Calculated properties

crystal & system & method & remark & result \\
\hline
amorphous Si$_{30}$B$_8$O$_{72}$ (borosilicate glass, 4 B : 15 Si) & reaction B-O + HF → B-F + H-O of one molecule with one B-O bond, at a representative 1.36 Å B–O bond, attacked B coordinated by 3 O, leaving O by 1 B and 1 Si, B–O–Si angle 125° & rev-vdW-DF2 on r²SCAN+rVV10 geometries & barely checked against measurements; the glass is a bond-switching model; probably about 0.2 eV too low, to judge by coupled cluster on molecules; the attacked bond doesn't fully break & TS energy (relative to the isolated molecule and bare glass) 0.71 eV; barrier height from the molecule's lowest-energy configuration adjacent to the bond 1.10 eV \\
non-crystalline Al$_2$O$_3$ with 7.2 surface OH groups per square nanometer & reaction O-[C4H12NSi]* + Mo(NtBu)2(NMe2)2 → O-Mo(NtBu)2(NMe2)* + [C4H12NSi]NMe2 (Mo(NtBu)2(NMe2)2 = bis(tert-butylimido)bis(dimethylamido)molybdenum) at a full inhibitor layer of bis(dimethylamino)dimethylsilane (bound by SiMe2(NMe2)2 + H* → SiC4H12N* + C2H7N; 1.8 per nm²), less one molecule per cell,, 1.11 nm² supercell & optB88-vdW//r²SCAN+rVV10 & not checked against measurements; an unconfirmed saddle; one patch of a glass that a learned potential made; other bonds change too; the slab has a lower form & ΔE$_{TS}$ (vs. separated reactants) 0.11 eV \\